HgAg2SiS3Se(010) (Cm, monoclinic), 11.8 Å film; WC (remark: doubtful: it includes the strain energy of another functional's geometry); surface energy σ 0.4 J/m2
NiZrSi2(001) (Cmcm, orthorhombic), 13.4 Å film; r²SCAN; surface energy σ 1.5 J/m2
Ga2Cu2MgSr(11-20) (P-3m1, trigonal), 8.5 Å film; PET-MAD-S 1.6 (machine-learned potential); surface energy σ 1.0 J/m2
AuNiPd2(110) (P4/mmm, tetragonal), 3.9 Å film; GAM (remark: doubtful: it includes the strain energy of another functional's geometry); surface energy σ 1.2 J/m2
MgCa5(110) (P4/mmm, tetragonal), 5.6 Å film; rMS-RPBEl (remark: doubtful: it includes the strain energy of another functional's geometry); surface energy σ 0.5 J/m2
CuGe2As3 (Imm2), (100) surface, 7.9 Å film; TM (remark: doubtful: it includes the strain energy of another functional's geometry); surface energy σ 0.7 J/m2
Sr3Al2SnGe (Imm2), (100) surface, 6.5 Å film; r²SCAN; surface energy σ 0.9 J/m2
NiCaSi2(11-20) (P63/mmc, hexagonal), 5.8 Å film; HISS (remark: doubtful: it includes the strain energy of another functional's geometry); surface energy σ 1.2 J/m2
AuNaI3(010) (C2/m, monoclinic), 8.1 Å film; GGA-PBEsol; surface energy σ 0.1 J/m2
NbNi2Sn (Fm-3m), (110) surface, 8.7 Å film; HSE (remark: doubtful: it includes the strain energy of another functional's geometry); surface energy σ 1.7 J/m2
V4SiSe8(001) (F-43m, cubic), 5.0 Å film; GGA-PBEsol; surface energy σ 0.4 J/m2
Sr3PbTe4 (P4/mmm), (110) surface, 16.4 Å film; GGA-PBEsol; surface energy σ 0.3 J/m2
Pb3S2Se(100) (Immm, orthorhombic), 10.5 Å film; WC (remark: doubtful: it includes the strain energy of another functional's geometry); surface energy σ 0.5 J/m2
Cd4HgS4Te (Imm2), (100) surface, 8.5 Å film; r2SCAN+D3(BJ)+SOC (remark: doubtful: it includes the strain energy of another functional's geometry); surface energy σ 0.5 J/m2
Mg4Sr(100) (I4/m, tetragonal), 10.8 Å film; GGA-PBEsol (remark: doubtful: the cells may differ in a second way, such as a distortion that only some of them made, so their differences needn't come from the stated change); surface energy σ 0.5 J/m2
CrV11(010) (Cmmm, orthorhombic), 12.5 Å film; GGA-PBEsol; surface energy σ 2.7 J/m2